Computed values

1. Fe2MgSc3(110) surface (P4/mmm, tetragonal), film 11.0 angstroms in thickness: HSE06 computed band gap 0.00 eV
2. Cd2GeSe4 (Fmm2): HSE06 median ħω of optical transitions 5.877 eV
3. Au4Ba3Sn4Sr (C2/m, monoclinic): PBEsol electronic density of states near the Fermi level (within about 0.4 eV) 0.776 states/eV per atom
4. CuSr2(100) surface (I4/mmm, tetragonal), film 9.5 angstroms in thickness: rev-vdW-DF2 (remark: doubtful: it includes the strain energy of another functional's geometry) E_surf 0.67 J m⁻²
5. CsAuTeSe2 (C2/c): PET-OMat-S (machine-learned potential) formation energy -0.51 eV per atom
6. Si2TaZr3 (Fmm2, orthorhombic), W_Ta, 1/6 substitution: LDA (remark: doubtful: it includes the strain energy of another functional's geometry) substitution energy 0.63 eV
7. CuGaLaNi(11-20) surface (R3m, rhombohedral), film 6.3 angstroms in thickness: PBEsol electronic density of states near the Fermi level (within about 0.2 eV) 0.835 states/eV per atom
8. perovskite LaNO2Zr, neutral v_O, supercell size: 40 atoms: HSE06 average outward movement of the atoms coordinating the defect site 0.033 Å, max. displacement of host atoms 0.107 Å
9. C2MoSc (P63/mmc, hexagonal): PBEsol V/N 10.8 Å^3/atom
10. C2NbV2(11-20) surface (R-3m, rhombohedral), film 7.5 angstroms in thickness: HSE06 computed band gap 0.00 eV
11. MoNb3Ru2(100) surface (Cmmm, orthorhombic), film 8.9 angstroms in thickness: HISS E_vac − E_F 4.64 eV
12. Ge2MgPdSr(100) surface (I-4m2, tetragonal), film 6.4 angstroms in thickness: r²SCAN average nearest-neighbor distance ⟨d_NN⟩ 2.662 Å, slab thickness between the outermost nuclei 4.841 Å, minimum atomic pair distance r_min 2.439 Å
13. TaS2 (R-3m), Ga substituting for Ta, 1 in 8: rVV10 substitution energy 2.02 eV
14. W2Rh3Co3 (P-6m2), neutral Rh vacancy, 24-atom cell: r²SCAN electronic density of states near the Fermi level (within about 0.4 eV) 0.694 states/eV per atom, near-E_F spin polarization -7.66 %, net spin magnetisation per cell 9.43 μB, maximum spin magnetic moment on a single atom 1.395 μB
15. Cd4HgS4Se (P1, triclinic), Sb_S (site 4 of 4), 1/16 substitution: PBEsol (remark: doubtful: the moment doesn't fit the electron count, so bands are partly filled on this k-mesh) net spin magnetisation per cell 0.615 μB, maximum spin magnetic moment on a single atom 0.114 μB
16. Cu2InLaO4(11-20) surface (P-3m1, trigonal), film 3.6 angstroms in thickness: MACE-MPA-0 (machine-learned potential) E_surf 0.52 J m⁻²